Calculated properties

With r2SCAN, we obtain for a (110) slab of Al26P27Y (F-43m) a surface energy σ of 1.01 J/m².

Calculations on a (013) slab of GaZn3Zr2 (Fmmm) with r2SCAN yield a work function of 4.44 eV.

Calculations on Ag2GeHgS2Se2 (Pmn2_1) with HSE06 yield a calculated E_g (direct) of 1.04 eV, a calculated energy gap including spin-orbit interaction of 1.02 eV, a density of 5.88 g/cm³ and an energy relative to the most stable decomposition products of -4 meV per atom.

Calculations on O6Rh2U (P4_2/mnm) with r2SCAN yield a magnetic moment of 0.00 μB/atom.

With r2SCAN, we obtain for a (001) slab of Ga8IrLu2 (P4/mmm) a surface energy σ of 1.15 J/m².

Calculations on AcHf2N3 (P-3m1) with r2SCAN yield a volume per atom of 14.0 Å^3/atom.

Calculations on the (21-30) surface of CoAs (P63/mmc) with r2SCAN+rVV10 yield a surface energy σ of 1.60 J/m².

Calculations on Ga2MgN4Sn (Pmn2_1) with r2SCAN+rVV10 (remark: no self-trapped carrier was found) yield a self-trapped hole (STH) binding energy of 0.00 eV.

With r2SCAN, we obtain for PtZnZr (Cmcm) a bulk modulus B of 162 GPa.

Calculations on KLiO5Si2 (P2_1) with DD-r2SCANH yield an excess of the smallest direct bandgap over the fundamental bandgap at the DD-r2SCANH level of 0.08 eV.

Calculations on O3-NaScO2 (R-3m) with HSE06 yield a calculated band gap of 5.83 eV.

With r2SCAN+rVV10, we obtain for HfS5Y2 (Pnma) a shear modulus μ of 52 GPa and an E of 131 GPa.